Within HSE06 with spin-orbit coupling where it matters, at 300 K, monoclinic SnZnCu₂TeSe₃ (No. 8) is found to have a density-of-states mass of the holes in HSE06 of 0.42 mₑ.
Within HSE06 with spin-orbit coupling where it matters, at 300 K, Ag2SiS3 (P21/c) is found to have a density-of-states mass of the holes in HSE06 of 2.73 mₑ.